Calculated properties

Q: What does PW91 give for LiNiO6Br in P312 (remark: doubtful)?
A: The hole mass (harmonic mean over directions) is 5.918 m_e.

Q: What does rVV10 give for SnGe4SeTe4 in Cm (-3% biaxial strain parallel to (100))?
A: The hole mass (harmonic mean over directions) is 0.236 m_e, the energy relative to the unstrained cell is 6.499 meV/atom and the mean in-plane stress, positive in tension is -0.626 GPa.

Q: What does DFT-LDA give for MgSn2CdO4 in Imm2 (remark: doubtful)?
A: The hole mass (harmonic mean over directions) is 0.907 m_e.

Q: What does GGA-PBE give for ordered Ge1.5Si1.5N4 in P-6 (+2.4% biaxial strain parallel to (0001)) (remark: doubtful)?
A: The hole mass (harmonic mean over directions) is 2.122 m_e.

Q: What does DFT-LDA give for Ge2SiN4 in P2_1/m ((001)-plane biaxial strain: +2.4%, cell clamped out of plane)?
A: The hole mass (harmonic mean over directions) is 1.253 m_e and the mean in-plane stress, positive in tension is 11.08 GPa.

Task: estimate the WC result for an atomically thin sheet of ordered InCl0.5Br0.5 (under an in-plane biaxial strain of +3%).
Answer: hole mass (harmonic mean over directions) 0.599 m_e

Q: What does GGA-PBEsol give for Al4Zn3Mg3N8 in C2 (uniaxial [010] strain of -1.5%) (remark: doubtful)?
A: The hole mass (harmonic mean over directions) is 1.146 m_e.

Task: estimate the vdW-DF result for cubic LaAlO3 (remark: doubtful).
Answer: hole mass (harmonic mean over directions) 0.974 m_e